| compound | case | method | remark | ΔEB(O 1s, initial state) with respect to the pristine-film O average [eV] | initial-state O 1s core-level binding energy shift relative to the same atom in the defect-free structure [eV] |
|---|---|---|---|---|---|
| a-InGaZnO₄ (low density, 5.53 g/cc) | O atom (bonded to 1 In, 2 Ga and 1 Zn; 3.41 Å from the defect) at interstitial H (charge +1; as a hydroxyl; nearest metals Zn at 2.5 Å, In at 2.6 Å, Zn at 2.6 Å, Ga at 2.7 Å and Zn at 2.9 Å) | r²SCAN | not checked against measurements; a learned potential made the glass; the structure isn't a minimum in HSE06; includes a lasting rearrangement of the glass; without the cell's charged background, about 0.2 eV higher per unit of positive charge; with the core hole its sign may differ | 0.27 | 0.27 |